Calculated properties

Pd3Sn2Te2 in P21/c / r2SCAN / nearest-neighbour Pd–Sn distance 2.63 Å / nearest-neighbour Pd–Te distance 2.70 Å
LiHCO3 in P-1 / r2SCAN + SOC / valence-band spin splitting 0.00 meV / valence-band spin-splitting coefficient α 0.00 eV Å / CB spin splitting 0.00 meV / spin-splitting coefficient αCB 0.00 eV Å
LaPd4Cu in Cmmm / r2SCAN (remark: metallic, and in good metals electrons carry most of the heat) / K/μ 3.00 / longitudinal sound velocity vL 4.46 km/s / vt 2.14 km/s / average acoustic velocity 2.41 km/s / Debye temperature (ΘD) 275 K / κL,min 0.71 W/m·K
Y2NiPt3In2 in P3m1 / r2SCAN / Y 4d partial density of states at the Fermi level per eV per Y atom 0.61 / Ni 3d partial density of states at the Fermi level per eV per Ni atom 0.60 / Pt 5d partial density of states at the Fermi level per eV per Pt atom 0.22 / In 5s partial density of states at the Fermi level per eV per In atom 0.045 / In 5p partial density of states at the Fermi level per eV per In atom 0.77
Ca2O8W3 in Cm / r2SCAN+U / K0 147 GPa
Al12Ba6Bi2O27 in R3 / r2SCAN shifted to the HSE06 gap + SOC / refractive index n (λ → ∞) 1.77 / electronic dielectric constant 3.12 / index of refraction at 589 nm 1.80 / zero-frequency electronic birefringence Δn(0) 0.012 / birefringence at 589 nm 0.011 / Abbe value 34
AgO9Pu2Tl3 in P-3m1 / r2SCAN+U / abs(m_spin) on Pu (SOC) 1.28 Bohr magnetons
PdAsO4 in Pnc2 / r2SCAN / mean Bader basin volume V_Bader of Pd 12.2 Å^3 / mean Bader basin volume V_Bader of As 6.2 Å^3 / mean Bader basin volume V_Bader of O 10.5 Å^3
NaMg4V3O12 in I-42d / r2SCAN / K/μ 2.04 / longitudinal sound velocity vL 7.55 km/s / vt 4.11 km/s / average acoustic velocity 4.59 km/s / Debye temperature (ΘD) 609 K / κL,min 1.7 W/m·K
AuGa3Pd in Immm / r2SCAN / mean Bader basin volume V_Bader of Pd 18.5 Å^3 / mean Bader basin volume V_Bader of Au 22.3 Å^3 / mean Bader basin volume V_Bader of Ga 14.7 Å^3
Ca2Pd3PtAl4 in P-4m2 / r2SCAN / nearest-neighbour Pd–Al distance 2.48 Å / nearest-neighbour Pt–Al distance 2.49 Å / nearest-neighbour Ca–Pd distance 3.27 Å
Pd2TiSi in Cmcm / HSE06 / computed VBM–CBM gap 0.00 eV
Sc3Ga2Al4 in C2/m / r2SCAN / product of resistivity and electron mean free path along the least favourable axis 22.8 ×10⁻¹⁶ Ω m²
MgNiRh14 in P4/mmm / r2SCAN / cell volume per atom 13.7 Å³ per atom
Au4Mg5Rh in P4/mmm / r2SCAN / mean Bader basin volume V_Bader of Mg 5.5 Å^3 / mean Bader basin volume V_Bader of Rh 26.1 Å^3 / mean Bader basin volume V_Bader of Au 28.7 Å^3
Co3Pd in P63/mmc / r2SCAN / density of states at the Fermi energy 0.44 per eV per atom